First-principles data

Zr4TiC5 (I4/mmm), (110) surface, 6.9 Å film by HISS → E_vac − EF 3.84 eV
InNi₂Sc₂, (100) slab, about 7 Å thick (on the ordered crystal's own axes), with Pd for the outermost Ni by vdW-DF2 → E_vac − EF 3.42 eV
Hf₂MnRh (P4/mmm), (110)-oriented surface, 6.7 Å film by optB88-vdW → E_vac − EF 3.97 eV
Cu₅In₄Ni₃ (P3̄m1), (101̄0)-oriented surface, 7.4 Å film by r²SCAN+rVV10 → E_vac − EF 4.50 eV
CoNi₄Sc₅ (P4/mmm), (110)-oriented surface, 8.8 Å film by PBEsol → E_vac − EF 3.64 eV
AlGe₂Pt₇ (I4/mmm), (100)-oriented surface, 4.0 Å film by HSE06 → E_vac − EF 5.00 eV
ordered Hf₀.₅Ti₀.₅Ag (P4mm), (110)-oriented surface, 9.4 Å film by HSE06 → E_vac − EF 4.39 eV
Zr3PdAu2Zn3 (P-62m), (10-10) surface, 19.3 Å film by r2SCAN → E_vac − EF 4.12 eV